Formula, Symmetry, Functional, ΔE_mix vs. Pnma BaCaGe and Pnma BaMgGe [meV atom⁻¹]
Ba4CaMg3Ge4, Pm, DFT (r2SCAN), 7.204